Computed values

Be2Si2AsP3 (C2, monoclinic) | derived from r2SCAN and from AFQMC on cohesion (with the RPA's size correction) | cohesive energy density (CED) by auxiliary-field QMC: 0.2432 eV/Å³
T2-MgAl2C2 (P-3m1, trigonal) | derived from r2SCAN and from AFQMC on cohesion (with the RPA's size correction) | cohesive energy density (CED) by auxiliary-field QMC: 0.4348 eV/Å³
MgCN2 (R-3m, rhombohedral) | derived from r2SCAN and from AFQMC on cohesion (with the RPA's size correction) | cohesive energy density (CED) by auxiliary-field QMC: 0.4975 eV/Å³
MgZnSi2P4 (I-4, tetragonal) | derived from r2SCAN and from AFQMC on cohesion (with the RPA's size correction) | cohesive energy density (CED) by auxiliary-field QMC: 0.1889 eV/Å³